{"compound": "InAs(110) clean surface", "system": "reaction WF6 → WF5* + F* (dissociative adsorption), slab model with a 1.57 nm² lateral cell", "method": "r²SCAN+rVV10", "Bader net atomic charge on the reacting In atom, transition state [e]": 1.13, "Bader net atomic charge on the reacting As atom, transition state [e]": -0.68, "Bader net atomic charge on the reacting W atom, transition state [e]": 2.98, "Bader net atomic charge on the reacting F atom, transition state [e]": -0.75}
{"compound": "a-InGaZnO₄ slab with a surface OH concentration of 6.9 per nm²", "system": "reaction O-InEt2* + H2O → O-InEt(OH)* + C2H6 (co-reactant's ligand exchange; following O-H* + InEt3 → O-InEt2* + C2H6; the grafted In is bonded to two O of the surface), simulation box cross-sectional area: 1.16 nm2", "method": "r²SCAN+rVV10", "remark": "one patch of a glass that a learned potential made; other bonds change too; charges from the smooth valence density", "Bader atomic charge on the reacting In centre at the saddle point [e]": 1.51, "Bader atomic charge on the reacting C centre at the saddle point [e]": -0.37, "Bader atomic charge on the reacting O centre at the saddle point [e]": -1.27, "Bader atomic charge on the reacting H centre at the saddle point [e]": 0.42}
{"compound": "pristine In₀.₅Ga₀.₅As(110)", "system": "etch step *AsH + HF(g) → F (on 1 In) + *AsH-H (HF splitting its H-F bond; once the site has reacted with 1 HF), simulation box with 1.46 nm² in-plane area", "method": "r²SCAN+rVV10", "remark": "the alloy is an ordered stand-in; the saddle covers only a later part of the step; charges from the smooth valence density", "partial charge (Bader) on the reacting indium at the transition state [e]": 1.20, "partial charge (Bader) on the reacting arsenic at the transition state [e]": -0.15, "partial charge (Bader) on the reacting fluorine at the transition state [e]": -0.72, "partial charge (Bader) on the reacting hydrogen at the transition state [e]": 0.23}